First-principles data

crystal & symmetry & method & result \\
\hline
ZrZnCu$_2$Se$_4$ & I$\bar{4}$ & PET-OMAD-S (machine-learned potential) & shear modulus (Hill average) 14.97 GPa; Young's modulus (Hill average) 41.79 GPa; elastic constant C11 79.42 GPa; elastic constant C12 60.25 GPa; elastic constant C13 60.05 GPa; elastic constant C33 82.87 GPa \\
HgPbBr$_2$I$_2$ & C2/m & LDA & shear modulus (Hill average) 6.52 GPa; Young's modulus (Hill average) 17.59 GPa; Poisson's ratio (Hill average) 0.348 \\
ScGe$_2$NbO$_8$ & I$\bar{4}$ & PBEsol & shear modulus (Hill average) 76.54 GPa; Young's modulus (Hill average) 205.3 GPa; elastic constant C11 420.7 GPa; elastic constant C12 171.8 GPa; elastic constant C13 125.2 GPa \\
GdTeSe$_2$O & P4/nmm & SevenNet-l3i5 (machine-learned potential) & shear modulus (Hill average) 21.75 GPa; Young's modulus (Hill average) 58.12 GPa; elastic constant C11 108.8 GPa; elastic constant C12 63.02 GPa; elastic constant C13 31.95 GPa; elastic constant C33 78.96 GPa \\
Zr$_2$Cu$_4$Se$_5$S & Cm & PET-OMAD-S+D3(BJ) (machine-learned potential) & shear modulus (Hill average) 29.60 GPa; Young's modulus (Hill average) 77.35 GPa; highest zone-centre vibration of the computed cell 316.6 cm⁻¹; energy of mixing from Cu2ZrS3 and Cu2ZrSe3 in the C2/m structure 2.600 meV/atom; Poisson's ratio (Hill average) 0.306; longitudinal speed of sound in a polycrystal 4.060 km/s \\
InAlO$_2$Cl$_2$ & Pmm2 & SevenNet-l3i5+D3(BJ) (machine-learned potential) & shear modulus (Hill average) 23.47 GPa; Young's modulus (Hill average) 57.28 GPa; Poisson's ratio (Hill average) 0.220 \\
Cd3Hg3Se2S4 & Cm & PET-OMAD-S (machine-learned potential) & shear modulus (Hill average) 14.67 GPa; Young's modulus (Hill average) 40.50 GPa; highest zone-centre vibration of the computed cell 282.2 cm⁻¹; Poisson's ratio (Hill average) 0.380; longitudinal speed of sound in a polycrystal 3.417 km/s; transverse speed of sound in a polycrystal 1.503 km/s \\
Cu$_{2}$AgVTe$_{4}$ & P-42m & PET-OMAD-S (machine-learned potential) & shear modulus (Hill average) 12.15 GPa; Young's modulus (Hill average) 31.33 GPa; highest zone-centre vibration of the computed cell 278.2 cm⁻¹; Poisson's ratio (Hill average) 0.289; longitudinal speed of sound in a polycrystal 2.569 km/s; transverse speed of sound in a polycrystal 1.399 km/s \\
CuLi$_2$As & F$\bar{4}$3m & PET-OMat-S (machine-learned potential) & shear modulus (Hill average) 36.63 GPa; Young's modulus (Hill average) 92.49 GPa; elastic constant C11 84.96 GPa; elastic constant C12 54.81 GPa; elastic constant C44 65.39 GPa; Poisson's ratio (Hill average) 0.262 \\
ScLi$_3$As$_2$ & P$\bar{3}$m1 & PET-MAD-S 1.6 (machine-learned potential) & shear modulus (Hill average) 46.96 GPa; Young's modulus (Hill average) 111.1 GPa; elastic constant C11 128.8 GPa; elastic constant C12 33.04 GPa; elastic constant C13 22.38 GPa; elastic constant C33 115.1 GPa \\
MgSc2SiO6 & R-3 & MACE-MPA-0 (machine-learned potential) & shear modulus (Hill average) 91.43 GPa; Young's modulus (Hill average) 225.8 GPa; elastic constant C11 320.2 GPa; elastic constant C12 117.1 GPa; elastic constant C13 41.32 GPa; elastic constant C33 260.6 GPa \\
AgNaF$_2$ & P6$_3$/mmc & PET-MAD-S 1.6 (machine-learned potential) & shear modulus (Hill average) 17.14 GPa; Young's modulus (Hill average) 46.91 GPa; elastic constant C11 77.00 GPa; elastic constant C12 40.45 GPa; elastic constant C13 51.32 GPa; elastic constant C33 108.9 GPa \\
SrCsSb & P4/nmm & PBEsol & shear modulus (Hill average) 7.41 GPa; Young's modulus (Hill average) 19.29 GPa; elastic constant C11 30.68 GPa; elastic constant C12 5.07 GPa; elastic constant C13 11.78 GPa \\
Hg2Zn2Se3Te & P-4m2 & Stillinger-Weber (force field) & shear modulus (Hill average) 19.35 GPa; Young's modulus (Hill average) 52.07 GPa; elastic constant C11 85.68 GPa; elastic constant C12 38.14 GPa; elastic constant C13 45.35 GPa; elastic constant C33 75.74 GPa \\
ZnSnSeTe & Pmn2$_1$ & r2SCAN+rVV10 & shear modulus (Hill average) 11.39 GPa; Young's modulus (Hill average) 28.25 GPa; Poisson's ratio (Hill average) 0.241 \\
Sn$_2$PtNi & P$\bar{3}$m1 & SevenNet-0 (machine-learned potential) & shear modulus (Hill average) 21.02 GPa; Young's modulus (Hill average) 59.47 GPa; elastic constant C11 129.1 GPa; elastic constant C12 107.7 GPa; elastic constant C13 101.7 GPa; elastic constant C33 173.3 GPa \\
WTaHf$_2$C$_4$ & I4/mmm & PET-OMat-S (machine-learned potential) & shear modulus (Hill average) 196.4 GPa; Young's modulus (Hill average) 478.2 GPa; elastic constant C11 591.3 GPa; elastic constant C12 128.2 GPa; elastic constant C13 121.8 GPa; elastic constant C33 613.8 GPa \\
In$_5$AuBa & P4/mmm & MACE-MPA-0 (machine-learned potential) & shear modulus (Hill average) 19.20 GPa; Young's modulus (Hill average) 49.36 GPa; elastic constant C11 66.06 GPa; elastic constant C12 23.10 GPa; elastic constant C13 26.56 GPa; elastic constant C33 60.91 GPa \\
ordered HgS$_{0.375}$Se$_{0.625}$ & R3m & PET-OMat-S+D3(BJ) (machine-learned potential) & shear modulus (Hill average) 15.18 GPa; Young's modulus (Hill average) 41.37 GPa; elastic constant C11 75.73 GPa; elastic constant C12 38.39 GPa; elastic constant C13 35.86 GPa; elastic constant C33 81.79 GPa \\
Al2TeSBr2 & P-1 & optB88-vdW & shear modulus (Hill average) 8.23 GPa; Young's modulus (Hill average) 20.92 GPa; highest zone-centre vibration of the computed cell 470.2 cm⁻¹; Poisson's ratio (Hill average) 0.271 \\
Cu$_4$AgRh & P4/mmm & PET-OMAD-S (machine-learned potential) & shear modulus (Hill average) 43.71 GPa; Young's modulus (Hill average) 120.2 GPa; elastic constant C11 215.0 GPa; elastic constant C12 117.4 GPa; elastic constant C13 153.2 GPa; elastic constant C33 165.6 GPa \\
NiCdLa$_4$O$_4$ & Cmmm & PET-OMat-S (machine-learned potential) & shear modulus (Hill average) 21.26 GPa; Young's modulus (Hill average) 56.32 GPa; highest zone-centre vibration of the computed cell 463.9 cm⁻¹; Poisson's ratio (Hill average) 0.324; longitudinal speed of sound in a polycrystal 3.703 km/s; transverse speed of sound in a polycrystal 1.889 km/s \\
TiBa$_3$Se$_5$ & I4/mcm & MACE-MPA-0+D3(BJ) (machine-learned potential) & shear modulus (Hill average) 21.00 GPa; Young's modulus (Hill average) 53.02 GPa; elastic constant C11 55.32 GPa; elastic constant C12 22.85 GPa; elastic constant C13 30.03 GPa; elastic constant C33 60.09 GPa \\
Sr$_2$N$_2$Cl & C2/c & MACE-MPA-0 (machine-learned potential) & shear modulus (Hill average) 21.87 GPa; Young's modulus (Hill average) 56.21 GPa; Poisson's ratio (Hill average) 0.285; longitudinal speed of sound in a polycrystal 4.363 km/s; transverse speed of sound in a polycrystal 2.393 km/s; elastic Debye temperature 289.0 K \\